Within r2SCAN meta-GGA, interstitially incorporated In in amorphous W64B20N16 (seeded in the largest open-volume sites and relaxed, site-averaged) (remark: a learned potential made the glass) is found to have an electrons lost by In at the lowest-barrier hop's transition state (Bader analysis) of 0.33 e, a V_Bader(In) at the lowest-barrier saddle point of 15.8 Å³, a μ(In) at the saddle point, lowest-barrier hop of 0 μB and a shortest interatomic distance to In at the saddle point of the minimum-barrier jump of 2.24 angstrom. gas-phase Ni(dmap)2 + CH3 ⟶ Ni(CH3N(CH3)CH2CH(CH2)O)(dmap) + CH4 (dmap: 1-dimethylamino-2-propoxide) was studied in r²SCAN-D4//ωB97X-D3(BJ) (remark: the same calculation in ωB97M-V missed its lab check on transition metals' reaction enthalpies), where its ΔH_rxn at 298 K equals -12.7 kJ mol⁻¹. C on O's site next to Y on Al's site in α-Al2O3 (R-3c) (charge +3, spin 1/2, about C1 symmetry, nucleus: O with 4 Al at 1.84 to 1.96 Å, 2.52 Å from the atom with the most spin) was studied in DD-PBE0 on HSE06 geometries, where its ¹⁷O hyperfine coupling (A_xx + A_yy + A_zz)/3 equals -15.7 MHz, its axial component of the ¹⁷O hyperfine tensor, (A∥ − A_iso)/2 equals -5.98 MHz and its Voronoi atomic spin population ρ equals 0.033 electrons. Within r²SCAN+rVV10, a bilayer of GaSe-type GaInS2 (S-In-Ga-S from the bottom) on SnSe2 in AbC AccA stacking (bottom-up stacking notation, uppercase anions, strained into a commensurate 1×1 cell) (remark: not checked against measurements) is found to have a valence-band maximum (VBM) aligned to the vacuum above the slab (at a fraction 0.24 of the Γ→M line) of -5.863 eV, a contribution of layer 1 from the bottom to the valence band maximum of 100 %, a contribution of layer 2 from the bottom to the valence band maximum of 0.00 %, a M-point conduction-band minimum (CBM) measured from the upper-surface vacuum level of -4.826 eV, a layer-projected weight of the conduction band minimum (CBM) on layer 1 from the bottom of 97 % and a layer-projected weight of the conduction band minimum (CBM) on layer 2 from the bottom of 3 %. La-doped rutile TiO2 with 1 La replacing Ti and 1 interstitial Li per 16 formula units (lowest-energy arrangement identified, zero stress, space group P1, ideal rutile cell setting with a ≤ b) was studied in DFT-LDA (remark: the same calculation in r2SCAN+rVV10 missed its lab check; the rutile cell is partly reconstructed; the rutile cell can't hold a distortion that may lower it; undoped rutile TiO2 comes out much too soft), where its polar soft-mode frequency ω_SM along a equals 117 1/cm, its ω_soft (E ∥ b) equals 142 1/cm, its c-axis soft-mode frequency equals 82 1/cm, its soft-mode share of the a-axis lattice permittivity equals 0.12, its relative contribution of the soft mode to the lattice dielectric constant along b equals 0.14 and its fraction of the c-axis ionic permittivity due to the soft mode equals 0.15. A carbon self-interstitial neighboring arsenic on a lattice site in carbon (#227) (charge +2, spin 1/2, about Cs symmetry, nucleus: C with 3 C at 1.40 to 1.49 Å and 1 As at 1.82 Å, 2.15 Å from the atom with the most spin) was studied in DD-PBE0 on HSE06 geometries, where its ¹³C Fermi contact term a equals 77.2 MHz, its b(¹³C) (where A∥ = a + 2b) equals 11.1 MHz and its Voronoi atomic spin population ρ equals 0.086 electrons. An oxygen vacancy defect neighboring a strontium atom occupying a hafnium lattice site in hafnium dioxide (#29) (charge +1, spin 1/2, on the O site with 3 Hf at a mean 2.10 Å, about C1 symmetry, nucleus: Hf with 7 O at 2.07 to 2.23 Å, 2.07 Å from the atom with the most spin) was studied in r²SCAN on HSE06 geometries (remark: this charge is never the stable one; the electron may be partly the host's own), where its Voronoi atomic spin population ρ equals -0.006 electrons. Within r2SCAN meta-GGA, stannic oxide (#136) (rutile-type structure, uniaxial tension along [100], other stresses relaxed) is found to have an interatomic distance of the most elongated Sn-O neighbor pair at 12.5% strain in tension of 2.149 angstrom, an interatomic distance of the most elongated Sn-O neighbor pair at 15% strain in tension of 2.176 angstrom, an interatomic distance of the most elongated Sn-O neighbor pair at 17.5% strain in tension of 2.208 angstrom, an interatomic distance of the most elongated Sn-O neighbor pair at 20% strain in tension of 2.243 angstrom and an interatomic distance of the most elongated Sn-O neighbor pair at 22.5% strain in tension of 2.282 angstrom. The reaction Ga(C2H5)3(g) → Ga(C2H5)2* + C2H5* (dissociative adsorption; Ga(C2H5)2 goes to the N atom and C2H5 to the Al atom) at two bonded surface atoms (bare Al and bare N) on clean (11-20)-oriented AlN surface (simulation box cross-sectional area: 1.07 nm2) was studied in transition-state theory on RPBE//r²SCAN+rVV10 (remark: r2SCAN+rVV10 missed its lab check on barriers; a lower path may exist), where its log10 of the rate constant (s⁻¹) for reaction from the adsorbed state at 1100 °C equals 11.5, its log10 of the rate constant (s⁻¹) for reaction from the adsorbed state at 1350 °C equals 11.7 and its log10 of the rate constant (s⁻¹) for reaction from the adsorbed state at 1600 °C equals 11.9. Bi on Zn's site in wurtzite ZnO (P63mc) (charge +2, spin 1/2, about C3v symmetry, nucleus: Zn with 4 O at 1.93 to 2.08 Å, 2.08 Å from the atom with the most spin, mean of 3 alike) was studied in DD-PBE0 on HSE06 geometries, where its zinc-67 nuclear quadrupole coupling constant (NQCC) equals 24.0 MHz and its Voronoi atomic spin population ρ equals 0.001 electrons. Within HISS, a vacancy of O next to a vacancy of O in HfZrO4 (Pc) (on the O site with 2 Hf + 2 Zr neighbours at a mean 2.19 Å and the O site with 2 Hf + 2 Zr neighbours at a mean 2.19 Å, net spin 1 μB at charge -1 and 0 μB at charge -2, in a metastable form at charge -2) (remark: one charge is never the lowest (negative U); the host also self-traps holes; such values missed their lab check) is found to have a vertical emission energy for radiative capture of a hole by the defect in charge state -2 of 5.21 eV. A germanium atom occupying an yttrium lattice site neighboring a fluorine atom occupying an oxygen lattice site in C-type yttrium(III) oxide (charge -1, spin 1/2, on the Y site with 6 O at a mean 2.28 Å, about C1 symmetry, nucleus: O with 1 Ge at 1.89 Å and 3 Y at 2.25 to 2.40 Å, 1.89 Å from the atom with the most spin) was studied in HSE06 hybrid DFT, where its ¹⁷O hyperfine coupling (A_xx + A_yy + A_zz)/3 equals -2.63 MHz, its axial component of the ¹⁷O hyperfine tensor, (A∥ − A_iso)/2 equals -6.64 MHz, its C_Q(¹⁷O) equals -2.94 MHz, its η equals 0.11, its Voronoi atomic spin population ρ equals 0.050 electrons and its p-orbital spin population in the atom's PAW sphere equals 0.025 electrons. A Ga atom (bonded to 4 O at 1.81 to 1.84 Å) in amorphous In-Ga oxide (In:Ga = 1:5) (defect-free, quenched sample 5) was studied in LAK on r²SCAN geometries (remark: such values missed their lab check; a learned potential made the glass), where its ⁷¹Ga C_Q equals 10.6 MHz. the gas-phase dissociation Fe(CO)4(PMe3) → Fe(CO)4 + PMe3 was studied in r²SCAN-D4//ωB97X-D3(BJ) (remark: not checked against measurements; the double hybrid and the other functionals disagree; a ground state's spin is unsure), where its dissociation energy at 0 K equals 2.36 eV. Within ωB97M-V/SMD//B3LYP-D4, the first transition state in the aqueous cleavage of the Si-H bond of SiH3-H by OH⁻ with N(CH3)4⁺ (3 further explicit waters, etchant at 1 mol/L, its parts already together, associative path; at this point: Si-O forms) is found to have a Wiberg bond index of the Si–H bond to the leaving group of 0.95, an IAO partial charge of the central Si of 0.59 e, an IAO atomic charge on the departing H atom of -0.16 e and a Wiberg index for the partially formed Si-O bond of 0.13. Within r²SCAN-D4/SMD//B3LYP-D4, the wet-etch step in which aqueous NH2O⁻ cleaves SiH3-H at the Si-H bond (1 M etchant, 3 more waters treated explicitly, associative channel) (remark: this method missed its lab check) is found to have a Gibbs free energy of the reactant complex relative to the separated reactants at 25 °C of 24.6 kJ mol⁻¹, a G(TS1) − G(separated reactants) for Si–O bond formation with H transfer at 25 °C of 37.9 kJ mol⁻¹, a Gibbs energy of the addition intermediate at 25 °C measured from the isolated reactants of 7.2 kJ mol⁻¹, a free energy of the second transition state (Si–H bond breaking and hydrogen transfer) with respect to the isolated reactants at 25 °C of 57.2 kJ mol⁻¹ and a relative free energy of the product complex (PC) at 25 °C, with the sum of the isolated reactants set to zero of -62.4 kJ mol⁻¹. A C atom (in CF2; bonded to 2 F, and to O and Si of the surface) of reacted CF2 (inserted into a surface Si-O bond) on amorphous SiO2 with a surface fluorine density of 4.1 nm⁻² (0.69 nm⁻² coverage) was studied in r²SCAN+rVV10 (remark: one small patch, and a learned potential made the glass; the surface is metastable, as it has a lower form; other products may be lower), where its d_min(C–F) equals 1.37 angstrom, its C-F bond length (max) equals 1.39 angstrom, its C–O bond length to the surface equals 1.35 angstrom, its C–Si bond length to the surface equals 1.92 angstrom and its height relative to the topmost heavy atom of the surface before adsorption equals -1.8 angstrom. A phosphorus vacancy defect neighboring a tellurium atom occupying a phosphorus lattice site in gallium(III) phosphide (charge +1, spin 1/2, about C1 symmetry, nucleus: Te with 4 Ga at 2.62 to 2.89 Å, part of the defect, 4.24 Å from the atom with the most spin) was studied in PBEsol on HSE06 geometries (remark: this charge is never the stable one), where its Voronoi atomic spin population ρ equals 0.014 electrons. Within rev-vdW-DF2, Zr in place of one Al atom 4.7 Å below the Al(111) surface (remark: this method missed its lab check on pure metals) is found to have a substitutional energy of Zr at the Al site (μ_Zr and μ_Al from the pure solids) of -1.39 eV. Within r2SCAN meta-GGA, an O atom (bonded to 1 In, 1 Ga and 1 Zn; 3.13 Å from the defect) at an O vacancy with one H 3.4 Å away (charge -1; as H on metal; the missing O was bonded to 3 In and 1 Zn; the metals nearest to the vacant site are Ga at 1.6 Å, In at 1.7 Å, In at 2.4 Å, Zn at 3.0 Å and In at 3.6 Å) in amorphous phase of In-Ga-Zn-O with 2:1:1 cation stoichiometry (remark: such values missed their lab check; a learned potential made the glass; metals trap two of the electrons, and in HSE06 such forms are almost never as stable as charge +1) is found to have a ¹⁷O quadrupole coupling C_Q (eQV_zz/h) of 4.60 MHz and a quadrupole asymmetry parameter η of 0.51. the gas-phase oxidative addition CuCp + HCl → CuHCpCl was studied in ωB97X-D3(BJ), where its Hirshfeld partial charge on the Cu atom of the first reactant equals 0.42 e, its Cl–H interatomic distance for the bond undergoing reaction in the second reactant equals 1.28 angstrom, its Mayer bond index for the Cl-H bond that reacts in the second reactant equals 0.99 and its Hirshfeld charge of the chlorine atom in the second reactant equals -0.13 e. An O atom (neighbours Zn at 1.89 Å (which has 4 O), In at 2.19 Å (6 O), In at 2.21 Å (5 O), In at 2.27 Å (5 O); 3.0 Å from the defect) at an O vacancy (charge 0; the missing O was bonded to 3 In and 1 Zn; nearest metals In at 2.0 Å, In at 2.1 Å, Zn at 2.5 Å, In at 2.7 Å and Zn at 2.9 Å) in amorphous phase of In-Ga-Zn-O with 3:1:1 cation stoichiometry was studied in r²SCAN with a full core hole (remark: such values missed their lab check; a learned potential made the glass; it may ionize in a larger cell), where its change in oxygen K-edge X-ray absorption onset energy from that of the same atom without the defect equals -0.84 eV and its shift in the center of gravity of the O K-edge absorption relative to the same atom without the defect equals 0.05 eV. Ge-Si bond breaking by H2O, with assistance from H3PO4, in the water-solvated GeH(SiH3)(OH)-SiH3 cluster model of SiGe (microsolvated by 3 additional H2O, c(etchant) = 1 mol/L, direct path without an adduct) was studied in PBE0-D3(BJ)/SMD//B3LYP-D4 (remark: this method missed its lab check; in ωB97M-V/SMD it lies below a neighboring minimum, so is no barrier from that side), where its relative Gibbs energy of TS2 (hydrogen transfer, 25 °C, separated reactants as zero) equals 155.1 kJ mol⁻¹ and its free energy of the third transition state (2 hydrogen transfers) relative to the isolated reactants at 25 °C equals 151.4 kJ mol⁻¹. Within rev-vdW-DF2//r²SCAN+rVV10, the clean Ag(100) surface after uptake of 12.0 F atoms/nm² (periodic surface cell, 1.33 nm² in area) (remark: a rebuilt layer, which a real surface needn't reach; r2SCAN+rVV10 missed its lab check on level shifts) is found to have a work function of 6.04 eV and a Δφ vs. the unmodified surface of 1.51 eV. The ligand transfer F* + SiBr4 → Br* + SiFBr3, which hands Br to a top In atom (originally bonded to 6 F) on (01-12) InF3 (periodic surface cell, 1.17 nm² in area) was studied in rev-vdW-DF2//r²SCAN+rVV10 (remark: not checked against measurements), where its reactant adsorption energy before reaction (negative means binding) equals -0.38 eV, its E_rxn, isolated reactants to isolated products equals -1.02 eV, its reaction energy with products still adsorbed, relative to the separated reactants equals -1.12 eV and its desorption energy (E_des) of the gas-phase product equals 0.11 eV. A top Hf atom (originally bonded to 6 F) carrying 1 Me2amd (the surface has 1 F fewer; Me2amd = N,N'-dimethylacetamidinate) on (-111) HfF4 (periodic surface cell, 1.78 nm² in area) was studied in r²SCAN+rVV10, where its Hf Bader charge equals 2.79 e, its net Bader charge of all ligands equals -0.45 e, its outward shift of the Hf atom equals 0.07 angstrom, its shortest Hf-surface bond distance, d_min equals 2.13 angstrom and its number of remaining Hf–surface bonds equals 4. an interstitial O atom close to the interface between SiO2 and 4H-SiC(11-20) (site in a-SiO2 at 0.6 Å from interface no. 1, coordinated by 2 Si in the +2 state and by 2 Si in the -2 state) was studied in HSE06 hybrid DFT (remark: one site in one model; the defect moves or rebonds away from this site), where its net spin moment, q = +2 equals 0.00 μB, its d(O–Si), shortest bond of the O atom, q = +2 equals 1.622 angstrom and its IAO partial charge on O (charge state +2) equals -0.88 e. Within HSE06 ΔSCF on r²SCAN+rVV10 geometries, a C atom (in C6H18N3Ti; bonded to 3 H and N; one of 6 alike) of the adsorbed product of the step Ti(NMe2)4 → Ti(NMe2)3* + NMe2* on bare, unpassivated (110) GaAs (0.74 nm⁻² coverage) (remark: its lab check passed, but had no case like this; the product may have lower forms) is found to have a C 1s binding energy (referenced to the vacuum level of the adsorbate-free surface, calibrated to one measured line) of 290.83 eV. Within DD-RSH-CAM, Mo on Ba's site in rhombohedral BaTiO3 (R3m) (remark: less sure for a partly filled d or f shell) is found to have a transition level ε(4+/3+) measured from the VBM of 2.33 eV and a transition level ε(4+/3+) measured down from the CBM of 2.86 eV. gaseous VMe4 (name: tetramethylvanadium) was studied in binary-encounter-Bethe (BEB) theory on Hartree-Fock orbitals with an ωB97M-V threshold (remark: not checked against measurements), where its total electron-impact ionization cross section at 8 eV equals 0.0344 Å², its total electron-impact ionization cross section at 10 eV equals 0.163 Å² and its total electron-impact ionization cross section at 12 eV equals 0.572 Å². An O atom (bonded to 2 Si at 1.64 Å with an angle of 136°; 4.6 Å from the defect's centre; 4.1 Å into the amorphous SiO2 from the other interface) at an O vacancy (charge 0; 6.2 Å into the amorphous SiO2 from the interface) in a stack of monoclinic HfO2(001) slab supported on non-crystalline SiO2 was studied in HSE06 ΔSCF (remark: atoms' shifts narrowly missed their lab check; one small model of the interface), where its ΔE_B(O 1s) relative to the same atom in the defect-free system equals -0.07 eV. Within LAK on r²SCAN geometries, an H atom (neighbours Ga at 1.61 Å (which has 3 O), Zn at 1.92 Å (3 O); nearest O at 2.77 and 2.78 Å) at an O vacancy holding one H (charge 0; as H on metal; the missing O was bonded to 2 Ga and 1 Zn; nearest metals Ga at 1.7 Å, Zn at 2.0 Å, Ga at 2.9 Å, Zn at 3.0 Å and Zn at 3.3 Å) in amorphous gallium zinc oxide with an atomic Ga:Zn ratio of 1:5 (remark: a learned potential made the glass; it may ionize in a larger cell; this form is never the stable one in HSE06) is found to have a s-projected atomic spin population (PAW sphere) of 0.005 electrons.